Simulation summary

formula  space group  system  method  remark  result
Sc5Si3  P63/mcm  r2SCAN structure  r2SCAN + Boltzmann transport with a constant relaxation time  this method missed its lab check on Hall coefficients for a constant mean free path  ordinary weak-field Hall coefficient at 295 K (negative if electron-like) (field along a) -8.07 ×10⁻¹⁰ m³/C; ordinary weak-field Hall coefficient at 295 K (negative if electron-like) (field along c) -8.32 ×10⁻¹⁰ m³/C; ordinary weak-field Hall coefficient at 295 K (negative if electron-like) (averaged over directions) -8.15 ×10⁻¹⁰ m³/C
amorphous In-Ga mixed oxide with a molar In-to-Ga ratio of 3:1  -  O atom (neighbours In at 2.14 Å (which has 5 O), In at 2.18 Å (6 O), In at 2.29 Å (4 O), In at 2.34 Å (6 O); 2.76 Å from the defect) at an O vacancy (charge 0; the missing O was bonded to 3 In; nearest metals In at 1.7 Å, In at 2.0 Å, In at 2.1 Å, In at 3.7 Å and In at 3.7 Å)  HSE06 ΔSCF on r2SCAN geometries  not checked against measurements; a learned potential made the glass; the structure isn't a minimum in HSE06; it may ionize in a larger cell  core-level O 1s binding-energy shift (relative to its element's mean in the defect-free film) -0.08 eV
the aqueous cleavage of the Si-O bond of Si(OH)F2-OSi(OH)3 (a cluster model of SiO2) by water (helped by H3PO4)  -  3 further explicit waters, etchant at 1 mol/L, associative path  ωB97M-V/C-PCM//B3LYP-D4  this method missed its lab check; the change with temperature is unreliable  log10 of the Eyring rate per bond in s⁻¹ (80 °C, 1 mol/L of etchant) 1.0; log10 of the Eyring rate per bond in s⁻¹ (160 °C, 1 mol/L of etchant) 0.9
m-hafnium(IV) oxide  -  Ni interstitial defect, charge +2, atom: Hf with 7 O at 2.06 to 2.21 Å and 1 Ni at 2.52 Å, 2.5 Å from the defect  DFT (r2SCAN)  -  Bader charge of Hf (ground state) 2.61 e; change in the Bader charge of Hf (from the perfect crystal) -0.05 e
HfO₂ on InP(001) (In-term.)  -  O atom (bonded to 2 Hf at 1.90 to 2.02 Å with an angle of 120°; 4.6 Å into the amorphous HfO2 from the interface) in a stack  hybrid DFT (HSE06)  one small model of the interface  intrinsic-atomic-orbital (IAO) charge of O (ground state) -0.73 e
a-InGaZnO₄ (cooling rate 3 K/ps)  -  Zn atom (bonded to 4 O at 1.94 to 2.01 Å), defect-free, quenched sample 3  HSE06 on r2SCAN geometries  such values missed their lab check; a learned potential made the glass  quadrupole coupling C_Q of ⁶⁷Zn 16.0 MHz
attack of HF(aq) that breaks the Si–N bond of Si(NH₂)F₂-NH₂ (a cluster representing silicon nitride)  -  3 further explicit waters, etchant at 1 mol/L, associative path  ωB97M-V/SMD//B3LYP-D4  this method missed its lab check; ωB97M-V's Si-N barriers are far below those from measured etch rates  Gibbs energy barrier at 25 °C (largest rise from the reactants or any minimum reached first) 52.5 kJ/mol; log10 of the Eyring rate per bond in s⁻¹ (25 °C, 1 mol/L of etchant) 3.6
D022 Al3Hf  I4/mmm  D022 structure  TASK  not checked against measurements  Fermi surface area summed over both spins 20.0 Å⁻²; mean Fermi velocity 8.41 ×10⁵ m/s; density of states at the Fermi level 0.269 states/(eV atom)